Calculated properties

formula, symmetry, observed, theory, result
Sr2Co(SeO3)3, P-1, -, HSE, ε_inf 3.13; optical index n 1.77; Δn 0.032; below-bandgap Fresnel reflectance 0.077; electronic contribution to the polarizability 22.5 Å³ per formula unit
LaBiO3, R-3, -, HSE, ε_inf 4.57; optical index n 2.14; Δn 0.080; below-bandgap Fresnel reflectance 0.131; electronic contribution to the polarizability 11.2 Å³ per formula unit
monoclinic V₄NiCuO₁₂, C2, -, HSE, ε_inf 4.17; optical index n 2.04; Δn 0.089; below-bandgap Fresnel reflectance 0.117; electronic contribution to the polarizability 28.8 Å³ per formula unit
CaZrSi2O7, C2, "refractive index = 1.736 (gittinsite, at 589 nm)", r²SCAN, ε_inf 3.17; phonon contribution to the static permittivity 7.94; optical index n 1.78; Δn 0.046; below-bandgap Fresnel reflectance 0.079; electronic contribution to the polarizability 13.7 Å³ per formula unit
orthorhombic ZrScAgSe₄, Imma, -, r²SCAN and r²SCAN+rVV10, ε_inf 9.88; phonon contribution to the static permittivity 16.7; optical index n 3.14; Δn 0.115; below-bandgap Fresnel reflectance 0.268; electronic contribution to the polarizability 31.1 Å³ per formula unit
tetragonal VTaZrO₆, P4₂nm, -, HSE, ε_inf 4.77; optical index n 2.19; Δn 0.093; below-bandgap Fresnel reflectance 0.138; electronic contribution to the polarizability 14.0 Å³ per formula unit
monoclinic InBa₂F₇, P2₁/c, -, r²SCAN, ε_inf 2.39; phonon contribution to the static permittivity 5.88; optical index n 1.55; Δn 0.009; below-bandgap Fresnel reflectance 0.046; electronic contribution to the polarizability 12.2 Å³ per formula unit
monoclinic C₁₀H₈O₆Zn, C2/c, -, HSE, ε_inf 2.73; optical index n 1.65; Δn 0.247; below-bandgap Fresnel reflectance 0.060; electronic contribution to the polarizability 21.9 Å³ per formula unit
CaZrO3, R3c, "CaZrO3 (orthorhombic perovskite, Pnma): refractive index = 2.06 (at 589 nm, greatest principal value)", HSE, ε_inf 3.90; optical index n 1.97; Δn 0.036; below-bandgap Fresnel reflectance 0.107; electronic contribution to the polarizability 7.77 Å³ per formula unit
hexagonal BiB₃F₁₂, P6₃/m, -, HSE, ε_inf 2.07; optical index n 1.44; Δn 0.030; below-bandgap Fresnel reflectance 0.032; electronic contribution to the polarizability 12.5 Å³ per formula unit
monoclinic Al₄BaO₇, C2/c, -, r²SCAN, ε_inf 2.72; phonon contribution to the static permittivity 4.73; optical index n 1.65; Δn 0.035; below-bandgap Fresnel reflectance 0.060; electronic contribution to the polarizability 14.4 Å³ per formula unit
monoclinic GaInZnTe₂Se₂, C2, -, HSE, ε_inf 7.39; optical index n 2.72; Δn 0.045; below-bandgap Fresnel reflectance 0.214; electronic contribution to the polarizability 32.7 Å³ per formula unit